DFT results

## wurtzite MgO (P63mc, No. 186), lattice parameters set to ZnO values
r2SCAN meta-GGA results
theoretical E_gap: 4.40 eV
experiment: unstrained MgO (rock-salt, Fm-3m): band gap = 7.8 eV (approximate)